Computed values

MgAsSe3 (space group R-3, no. 148)
functional: MACE-MPA-0+D3(BJ) (machine-learned potential)
volume per atom: 24 Å^3/atom

Sn5GeSe6 (space group C2/m, no. 12)
functional: DFT-PBEsol
Hill shear modulus: 32.91 GPa
Hill-averaged Young's modulus: 82.69 GPa
Voigt-Reuss-Hill Poisson ratio ν_VRH: 0.256
longitudinal sound speed in the polycrystalline material: 4.032 km s⁻¹
S-wave velocity of the polycrystalline material: 2.308 km s⁻¹
elastic Debye temperature θ_D: 259.2 K

cubic monocalcium silicate perovskite (space group Pm-3m, no. 221), -1% uniaxial strain along [001]
functional: AK13
computed bandgap energy: 5.1 eV

B4NP2Sb (space group P3m1, no. 156)
functional: r2SCAN+SOC
formation energy from the elements: 0.1 eV/atom

InBiS2 (space group R3m, no. 160)
functional: MN15-L
hole effective mass m_h* harmonically averaged over directions: 0.876 m0

BaSe2Te (space group Cc, no. 9)
functional: EV93
remark: doubtful
conduction-band effective mass: 0.85 m0

Nb2W3Mo4 (space group P-3m1, no. 164)
functional: N12
formation energy from the elements: -0.1 eV/atom

B11 TiCu, +3% biaxial strain in the (110) plane
functional: DFT-r2SCAN
computed bandgap energy: 0.0 eV

Cs3AgTe (space group P63/m, no. 176)
functional: SevenNet-0 (machine-learned potential)
elastic tensor component C44: 4.95 GPa
Voigt-Reuss-Hill Poisson ratio ν_VRH: 0.368
longitudinal sound speed in the polycrystalline material: 1.834 km s⁻¹
S-wave velocity of the polycrystalline material: 0.839 km s⁻¹
elastic Debye temperature θ_D: 76.18 K

MoCo2 (space group Immm), +2% biaxial strain in the (001) plane
functional: DFT-r2SCAN
volume per atom: 13 Å^3/atom

Ti3GaAl2 (space group Cmmm, no. 65)
functional: PET-OMAD-S (machine-learned potential)
bulk modulus: 112 GPa

strontium zincate (SrZnO2) (space group R-3m, no. 166), -1% biaxial strain in the (10-10) plane
functional: DFT-r2SCAN
static relative permittivity: 6